First-principles data

| crystal | theory | remark | RA product [fΩ m²] | mean electron reflection probability [%] | Landauer conductance per unit area [×10¹⁵ S/m²] |
|---|---|---|---|---|---|
| (41$\bar{5}$2) twin boundary in WC-type WC | PBEsol+SOC + Landauer transport | the same calculation in r2SCAN missed its lab check on pure metals' clean boundaries | 7.58 | 67.7 | 0.08934 |